C11H16O2 [P21, monoclinic] by r2SCAN+rVV10 => electron density of states mass 7.8 m_e, effective density of conduction states at 300 K 5.5e+20 per cm³, distance to the next conduction band 0.15 eV, hole mass 19 m_e, hole density of states mass 15 m_e, effective density of valence states at 300 K 1.5e+21 per cm³
TlCaGaO4 [Cmcm] by DFT (r2SCAN) => electron density of states mass 0.28 m_e, effective density of conduction states at 300 K 3.8e+18 per cm³, distance to the next conduction band 1.81 eV, hole mass 2.9 m_e, hole density of states mass 6.3 m_e, effective density of valence states at 300 K 4e+20 per cm³
Cr3Na3Se8U [R-3m, rhombohedral] by DFT (r2SCAN) => electron density of states mass 1.7 m_e, effective density of conduction states at 300 K 5.8e+19 per cm³, distance to the next conduction band of its spin 0.03 eV, distance to the conduction bottom of the other spin 0.94 eV, hole mass 3.7 m_e, hole density of states mass 4.7 m_e
HfO7Si2Tl2 [P21/m, monoclinic] by DFT (r2SCAN) => electron density of states mass 2.1 m_e, effective density of conduction states at 300 K 7.5e+19 per cm³, distance to the next conduction band 0.00 eV, hole mass 2.0 m_e, hole density of states mass 5.4 m_e, effective density of valence states at 300 K 3.2e+20 per cm³
AgPRb2S4 [P-1, triclinic] by r2SCAN+rVV10 => electron density of states mass 1.6 m_e, effective density of conduction states at 300 K 5.2e+19 per cm³, distance to the next conduction band 0.12 eV, hole mass 2.6 m_e, hole density of states mass 3.8 m_e, effective density of valence states at 300 K 1.8e+20 per cm³
Cl2H12Sr7 [P-6, hexagonal] by DFT (r2SCAN) => electron density of states mass 7.3 m_e, effective density of conduction states at 300 K 5e+20 per cm³, distance to the next conduction band 0.04 eV, hole mass 4.5 m_e, hole density of states mass 7.8 m_e, effective density of valence states at 300 K 5.5e+20 per cm³
RbTlPdBr4 [Pmmm] by r2SCAN+rVV10 => electron density of states mass 1.2 m_e, effective density of conduction states at 300 K 3.2e+19 per cm³, distance to the next conduction band 3.31 eV, hole mass 2.2 m_e, hole density of states mass 3.9 m_e, effective density of valence states at 300 K 2e+20 per cm³
Cs3Er2PrTe6 [C2/m, monoclinic] by r2SCAN+rVV10 => electron density of states mass 1.2 m_e, effective density of conduction states at 300 K 3.4e+19 per cm³, distance to the next conduction band 0.27 eV, hole mass 0.54 m_e, hole density of states mass 1.1 m_e, effective density of valence states at 300 K 2.7e+19 per cm³